{"formula": "orthorhombic WAlO₄", "sg": "Cmmm, #65", "case": "Sb-on-W substitution, 1 in 4", "xc": "r2SCAN", "a-axis length [Å]": 6.323, "lattice parameter b [Å]": 6.585, "c-axis lattice parameter [Å]": 2.900, "average distance from the dopant site to its 6 nearest neighbors [Å]": 1.986, "atomic volume change ΔΩ/Ω0 [%]": 1.289}
{"formula": "orthorhombic TiCoPtCu", "sg": "Pmmm, #47", "xc": "PBEsol", "a-axis length [Å]": 3.513, "lattice parameter b [Å]": 3.711, "c-axis lattice parameter [Å]": 3.896}
{"formula": "orthorhombic PtAuAg₂", "sg": "Pmm2, #25", "xc": "r2SCAN", "a-axis length [Å]": 2.825, "lattice parameter b [Å]": 4.100, "c-axis lattice parameter [Å]": 5.767}
{"formula": "C15 TaCr₂", "case": "Mo-on-Cr substitution, 1 in 16", "xc": "r2SCAN", "a-axis length [Å]": 6.929, "average distance from the dopant site to its 6 nearest neighbors [Å]": 2.505, "atomic volume change ΔΩ/Ω0 [%]": 1.551}
{"formula": "cubic Mg₇Au", "sg": "Fm3̄m, #225", "case": "Cd-on-Mg substitution (next to 12 Mg), 1 in 56", "xc": "r2SCAN", "a-axis length [Å]": 8.703, "average distance from the dopant site to its 12 nearest neighbors [Å]": 3.053, "atomic volume change ΔΩ/Ω0 [%]": -0.443}
{"formula": "BaAu2GeS2Se2", "sg": "P21212", "xc": "r2SCAN", "a-axis length [Å]": 7.997, "lattice parameter b [Å]": 8.241, "c-axis lattice parameter [Å]": 6.528, "mass per unit volume [g/cm^3]": 6.376, "average nearest-neighbor distance ⟨dNN⟩ [Å]": 2.431, "mean interatomic distance between germanium and its 4 nearest neighbouring atoms [Å]": 2.317}
{"formula": "La2GaAl7", "sg": "P-4m2", "case": "Tl substituting for Al (site 3 of 5), 7.14% Tl", "xc": "PBEsol", "a-axis length [Å]": 4.368, "c-axis lattice parameter [Å]": 11.06, "average distance from the dopant site to its 4 nearest neighbors [Å]": 2.750, "atomic volume change ΔΩ/Ω0 [%]": 2.179}
{"formula": "TaVW4Mo2", "sg": "P-4m2", "xc": "r2SCAN", "a-axis length [Å]": 4.462, "c-axis lattice parameter [Å]": 6.313}